Calculated properties

Formula	Space group	Theory	Result
orthorhombic PdAu2Al2	Cmc2_1, No. 36	r²SCAN	Pd 4d electron count per atom (filled states) 9.4; mean energy of the filled palladium 4d states measured from the Fermi level -3.50 eV; Au 5d electron count per atom (filled states) 9.6; mean energy of the filled gold 5d states measured from the Fermi level -5.58 eV; Al 3p electron count per atom (filled states) 2.3; mean energy of the filled aluminum 3p states measured from the Fermi level -4.25 eV
Sc4Ni2AlGe4	C2/m	r²SCAN	Sc 3d electron count per atom (filled states) 1.9; mean energy of the filled scandium 3d states measured from the Fermi level -2.10 eV; Ni 3d electron count per atom (filled states) 8.9; mean energy of the filled nickel 3d states measured from the Fermi level -2.04 eV; Al 3p electron count per atom (filled states) 2.3; mean energy of the filled aluminum 3p states measured from the Fermi level -3.55 eV
orthorhombic C14H8Br2O2	P2_12_12, No. 18	r²SCAN+rVV10	Br 4p electron count per atom (filled states) 5.0; occupied Br 4p band centre relative to the VBM -2.43 eV
trigonal MgZn2As2	P-3m1, No. 164	r²SCAN	Zn 3d electron count per atom (filled states) 10; occupied Zn 3d band centre relative to the VBM -7.63 eV; As 4s electron count per atom (filled states) 1.8; occupied As 4s band centre relative to the VBM -11.24 eV; As 4p electron count per atom (filled states) 4.8; occupied As 4p band centre relative to the VBM -3.13 eV
rhombohedral Cu6MgS6	R-3m, No. 166	r²SCAN	Cu 3d electron count per atom (filled states) 9.7; mean energy of the filled copper 3d states measured from the Fermi level -2.26 eV; S 3p electron count per atom (filled states) 4.9; mean energy of the filled sulfur 3p states measured from the Fermi level -4.12 eV
cubic In7Sn	Fm-3m, No. 225	r²SCAN	Sn 5p electron count per atom (filled states) 2.3; mean energy of the filled tin 5p states measured from the Fermi level -3.03 eV
tetragonal Rb2RhBr2Cl4	I4/mmm, No. 139	r²SCAN+rVV10	Rb 4p electron count per atom (filled states) 6.0; mean energy of the filled rubidium 4p states measured from the Fermi level -9.03 eV; Rh 4d electron count per atom (filled states) 7.5; mean energy of the filled rhodium 4d states measured from the Fermi level -2.70 eV; Br 4p electron count per atom (filled states) 5.3; mean energy of the filled bromine 4p states measured from the Fermi level -1.67 eV
Tl3ZrBr7	Cm	r²SCAN+rVV10	Tl 6s electron count per atom (filled states) 1.9; occupied Tl 6s band centre relative to the VBM -3.53 eV; Tl 6p electron count per atom (filled states) 0.8; Zr 4d electron count per atom (filled states) 2.5; Br 4p electron count per atom (filled states) 5.3; occupied Br 4p band centre relative to the VBM -1.88 eV
tetragonal Sc5Ru4Pt	P4/mmm, No. 123	r²SCAN	Sc 3d electron count per atom (filled states) 1.8; mean energy of the filled scandium 3d states measured from the Fermi level -1.93 eV; Ru 4d electron count per atom (filled states) 7.6; mean energy of the filled ruthenium 4d states measured from the Fermi level -1.68 eV; Pt 5d electron count per atom (filled states) 9.0; mean energy of the filled platinum 5d states measured from the Fermi level -3.68 eV
orthorhombic YCu2Ge	Cmcm, No. 63	r²SCAN	Ge 4p electron count per atom (filled states) 3.4; mean energy of the filled germanium 4p states measured from the Fermi level -2.84 eV
cubic Ir2FeAl	Fm-3m, No. 225	r²SCAN	Ir 5d electron count per atom (filled states) 8.2; mean energy of the filled iridium 5d states measured from the Fermi level -3.95 eV; Fe 3d electron count per atom (filled states) 6.4; mean energy of the filled iron 3d states measured from the Fermi level -4.51 eV; Al 3p electron count per atom (filled states) 2.4; mean energy of the filled aluminum 3p states measured from the Fermi level -5.20 eV
SrAg2Ga	Pnma	r²SCAN	Ag 4d electron count per atom (filled states) 9.8; mean energy of the filled silver 4d states measured from the Fermi level -5.17 eV; Ga 4s electron count per atom (filled states) 1.5; mean energy of the filled gallium 4s states measured from the Fermi level -6.43 eV; Ga 4p electron count per atom (filled states) 3.0; mean energy of the filled gallium 4p states measured from the Fermi level -2.25 eV
tetragonal YNi2Al5	I4/mmm, No. 139	r²SCAN	Y 4d electron count per atom (filled states) 2.7; mean energy of the filled yttrium 4d states measured from the Fermi level -2.14 eV; Ni 3d electron count per atom (filled states) 8.9; mean energy of the filled nickel 3d states measured from the Fermi level -2.30 eV; Al 3p electron count per atom (filled states) 2.2; mean energy of the filled aluminum 3p states measured from the Fermi level -3.52 eV
BaIr2Sn2	P4/nmm	r²SCAN	Sn 5p electron count per atom (filled states) 2.8; mean energy of the filled tin 5p states measured from the Fermi level -3.39 eV
NaCa5O6	C2/m	r²SCAN	O 2p electron count per atom (filled states) 5.3; mean energy of the filled oxygen 2p states measured from the Fermi level -0.91 eV
tetragonal Sc5Co2Sn	I4/mcm, No. 140	r²SCAN	Sc 3d electron count per atom (filled states) 1.8; mean energy of the filled scandium 3d states measured from the Fermi level -1.62 eV; Co 3d electron count per atom (filled states) 7.9; mean energy of the filled cobalt 3d states measured from the Fermi level -2.03 eV; Sn 5s electron count per atom (filled states) 1.4; mean energy of the filled tin 5s states measured from the Fermi level -7.85 eV
triclinic KCu2MoCl8	P-1, No. 2	r²SCAN+U+rVV10	K 3p electron count per atom (filled states) 6.0; occupied K 3p band centre relative to the VBM -12.70 eV; Cu 3d electron count per atom (filled states) 9.5; occupied Cu 3d band centre relative to the VBM -1.63 eV; Mo 4d electron count per atom (filled states) 4.4; Cl 3p electron count per atom (filled states) 5.5
cubic Ru2FeGa	Fm-3m, No. 225	r²SCAN	Ga 4p electron count per atom (filled states) 2.3; mean energy of the filled gallium 4p states measured from the Fermi level -3.84 eV
monoclinic NaTl2USe4	P2/m, No. 10	r²SCAN+rVV10	Tl 6s electron count per atom (filled states) 1.9; occupied Tl 6s band centre relative to the VBM -4.45 eV; Tl 6p electron count per atom (filled states) 1.0; U 6d electron count per atom (filled states) 2.6; U 5f electron count per atom (filled states) 2.8; occupied U 5f band centre relative to the VBM -0.96 eV
triclinic Mg8Al3	P-1, No. 2	r²SCAN	Al 3p electron count per atom (filled states) 3.8; mean energy of the filled aluminum 3p states measured from the Fermi level -2.45 eV
tetragonal La2IrPd3Ga4	P-4m2, No. 115	r²SCAN	Pd 4d electron count per atom (filled states) 9.2; mean energy of the filled palladium 4d states measured from the Fermi level -3.59 eV; Ga 4s electron count per atom (filled states) 1.2; mean energy of the filled gallium 4s states measured from the Fermi level -6.69 eV; Ga 4p electron count per atom (filled states) 2.1; mean energy of the filled gallium 4p states measured from the Fermi level -2.89 eV
CaAu2SnGe	P4/nmm	r²SCAN	Ge 4s electron count per atom (filled states) 1.6; mean energy of the filled germanium 4s states measured from the Fermi level -8.90 eV; Ge 4p electron count per atom (filled states) 3.4; mean energy of the filled germanium 4p states measured from the Fermi level -3.33 eV
orthorhombic GdNi(SO4)(OH)3	Pnma, No. 62	r²SCAN+U	H 1s electron count per atom (filled states) 0.3; occupied H 1s band centre relative to the VBM -6.08 eV; S 3p electron count per atom (filled states) 1.2; occupied S 3p band centre relative to the VBM -7.16 eV; O 2p electron count per atom (filled states) 5.0; occupied O 2p band centre relative to the VBM -3.59 eV
monoclinic K2TcI4Cl2	C2/m, No. 12	r²SCAN+rVV10	Cl 3p electron count per atom (filled states) 5.5; occupied Cl 3p band centre relative to the VBM -2.84 eV
orthorhombic CuInHfTe2S	Cmcm, No. 63	r²SCAN	Te 5s electron count per atom (filled states) 1.7; occupied Te 5s band centre relative to the VBM -11.46 eV; Te 5p electron count per atom (filled states) 4.4; occupied Te 5p band centre relative to the VBM -2.94 eV; S 3p electron count per atom (filled states) 4.8; occupied S 3p band centre relative to the VBM -4.29 eV
TlMgPS4	P21/m	r²SCAN	Tl 6s electron count per atom (filled states) 1.9; occupied Tl 6s band centre relative to the VBM -4.03 eV; Tl 6p electron count per atom (filled states) 0.8; P 3p electron count per atom (filled states) 2.8; S 3p electron count per atom (filled states) 4.7; occupied S 3p band centre relative to the VBM -2.26 eV
hexagonal La3CoGa5	P-62m, No. 189	r²SCAN	Ga 4s electron count per atom (filled states) 1.1; mean energy of the filled gallium 4s states measured from the Fermi level -6.08 eV; Ga 4p electron count per atom (filled states) 2.1; mean energy of the filled gallium 4p states measured from the Fermi level -2.38 eV
monoclinic KGaPu2Cl8	P2/m, No. 10	r²SCAN+U	Pu 5f electron count per atom (filled states) 5.2; occupied Pu 5f band centre relative to the VBM -0.53 eV; Cl 3p electron count per atom (filled states) 5.4; occupied Cl 3p band centre relative to the VBM -2.59 eV
NbMoAl6	P4/mmm	r²SCAN	Nb 4d electron count per atom (filled states) 4.8; mean energy of the filled niobium 4d states measured from the Fermi level -2.65 eV; Mo 4d electron count per atom (filled states) 5.7; mean energy of the filled molybdenum 4d states measured from the Fermi level -2.66 eV; Al 3p electron count per atom (filled states) 2.1; mean energy of the filled aluminum 3p states measured from the Fermi level -4.43 eV
orthorhombic Ba2ScSnTe5	Cmc2_1, No. 36	r²SCAN+rVV10	Ba 5p electron count per atom (filled states) 6.0; mean energy of the filled barium 5p states measured from the Fermi level -13.82 eV; Sc 3d electron count per atom (filled states) 1.6; mean energy of the filled scandium 3d states measured from the Fermi level -2.56 eV; Sn 5s electron count per atom (filled states) 1.7; mean energy of the filled tin 5s states measured from the Fermi level -7.10 eV
fresnoite (Ba2TiSi2O8)	-	r²SCAN	Ba 5p electron count per atom (filled states) 5.9; occupied Ba 5p band centre relative to the VBM -10.01 eV; Ti 3d electron count per atom (filled states) 2.0; occupied Ti 3d band centre relative to the VBM -2.37 eV; Si 3p electron count per atom (filled states) 0.9; occupied Si 3p band centre relative to the VBM -3.71 eV
orthorhombic TbPtGe	Pnma, No. 62	r²SCAN	Tb 5d electron count per atom (filled states) 2.1; mean energy of the filled terbium 5d states measured from the Fermi level -2.89 eV; Pt 5d electron count per atom (filled states) 8.9; mean energy of the filled platinum 5d states measured from the Fermi level -3.72 eV; Ge 4s electron count per atom (filled states) 1.4; mean energy of the filled germanium 4s states measured from the Fermi level -9.10 eV